First-principles data

| Crystal | Symmetry | Case | Method | Remark | Result |
|---|---|---|---|---|---|
| ordered W0.5Mo0.5Se2 | Pmmn, no. 59 | nanosheet, 1L nanosheet | PBE+D3(BJ) | - | cleavage energy Ecl 0.6 J m-2 |
| CaMoO4 | I41/a | (001) surface, 11.1 Å film | r²SCAN | - | CBM depth below vacuum 4.0 eV |
| ZrWC2 | P-6m2 | - | WC | doubtful: it includes the strain energy of another functional's geometry | heat of formation -0.2 eV/atom |
| PtS2 | P-3m1, no. 164 | nanosheet, 2-layer slab | rSCAN | - | IP 5.8 eV |